We ran r²SCAN+D3(BJ)-ATM+SOC on Hf2ZrS6 (Cm) (-1% uniaxial strain along [100]) and found that its energy relative to the unstrained cell is 0.688 meV/atom and its uniaxial stress, positive in tension is -0.985 GPa.
We ran LDA on monoclinic Sr$_2$SnI$_6$ (C2/m) (+1.5% (001) biaxial strain) and found that its energy relative to the unstrained cell is 1.786 meV/atom and its mean in-plane stress, positive in tension is 0.428 GPa.
When VCo3Al2 (P4/mmm) (+2.4% uniaxial strain along [001]) is calculated with PET-OMat-S (machine-learned potential), the energy relative to the unstrained cell is 2.242 meV/atom and the uniaxial stress, positive in tension is 1.975 GPa.
We ran PBEsol on C40 CrSi2 (P6222) (+3% uniaxial strain along [11-20]) and found that its energy relative to the unstrained cell is 12.06 meV/atom and its uniaxial stress, positive in tension is 10.76 GPa.